When BaTiF6 in R-3m (-1.2% uniaxial strain along [11-20]) is calculated with PBEsol+SOC, the calculated minimum direct energy gap is 4.666 eV.

We ran SevenNet-0 (machine-learned potential) on Ba$_2$Mg$_3$Al in R-3m, rhombohedral and found that its frequency of the lowest Γ-point optical mode (negative values denote imaginary frequencies) is 68.42 cm⁻¹.

When MoVS$_3$Se in P3m1, trigonal is calculated with optB88-vdW, the density of states within about 0.2 eV of the Fermi energy is 0.347 states/eV per atom, the near-E$_F$ spin polarization is -46.30 % and the maximum local spin moment is 0.701 μB.

When HfTiSe$_2$Te$_2$ in P-3m1, trigonal (uniaxial strain ε = +1% along [11-20]) is calculated with rVV10, the density of states within about 0.2 eV of the Fermi energy is 0.520 states/eV per atom, the strain energy per atom is 0.620 meV per atom and the uniaxial tensile stress (negative in compression) is 0.782 GPa.

We ran MACE-MPA-0 (machine-learned potential) on K3BAsP in Cc and found that its G$_{Hill}$ is 8.25 GPa, its Young's modulus (Voigt–Reuss–Hill average) is 21.61 GPa, its frequency of the highest optical mode at Γ in the computed cell is 1031 cm⁻¹, its enthalpy of mixing ΔH$_{mix}$ from the C2/c end members K$_3$BP$_2$ and K$_3$BAs$_2$ is -3.305 meV per atom, its Poisson's ratio from the Hill-averaged bulk and shear moduli is 0.309 and its longitudinal acoustic velocity (polycrystalline average) is 3.725 km/s.

We ran r²SCAN on Sr$_2$MgAu in R3m, rhombohedral and found that its density of states within about 0.2 eV of the Fermi energy is 0.696 states/eV per atom, its ⟨v$_F$⟩ is 4.921 10⁵ m/s, its direction-averaged Drude plasma frequency is 4.043 eV, its basal-plane Drude plasma energy ħω_p is 4.117 eV, its intraband plasma energy for polarisation parallel to the c axis is 3.889 eV and its ρ × λ (directional average) is 18.77 10⁻¹⁶ Ω m².

We ran GGA-PBEsol on TiCu in Pmma, orthorhombic (remark: doubtful: it relaxed to a cell whose proportions differ from the given one's by over 8%) and found that its magnetic moment is 0.1 Bohr magnetons per atom.

We ran EAM (force field) on TiNi3Pt in Cm and found that its K$_0$ is 165 GPa.

When Eu$_2$Cu$_2$SiGe in P-6m2, hexagonal is calculated with PBEsol+U, the magnetic moment is 2.4 Bohr magnetons per atom.

We ran HISS on BaTiO$_3$ in Amm2, orthorhombic ([001], [010] shear strain component = +2.25%) and found that its calculated electronic band gap is 4.3 eV. As measured, unstrained BaTiO3 (tetragonal, P4mm) has a band gap of 3.2 eV.

When Ca$_2$La$_2$Ag$_2$SeS$_5$ in Cm, monoclinic is calculated with SevenNet-0 (machine-learned potential) (remark: without LO-TO splitting), the highest-frequency Γ mode without LO–TO splitting is 274 cm⁻¹.

When Cs$_2$RbKI$_4$ in Cmmm, orthorhombic is calculated with HSE06, the volume is 55 Å³/atom.

We ran PET-OMat-S (machine-learned potential) on AgNi$_4$Sn in F-43m, cubic and found that its volume is 13 Å³/atom.

We ran PET-OMat-S (machine-learned potential) on Sc$_2$AlN$_3$ in Cmcm, orthorhombic and found that its frequency of the lowest Γ-point optical mode (negative values denote imaginary frequencies) is -57.97 cm⁻¹.

When RbCdBiBr$_3$Cl$_3$ in P1, triclinic is calculated with SOGGA, the enthalpy of formation is -1.2 eV atom⁻¹.

When Mg2HgGe in Fm-3m is calculated with PET-MAD-S 1.6 (machine-learned potential), the enthalpy of formation is -0.1 eV atom⁻¹.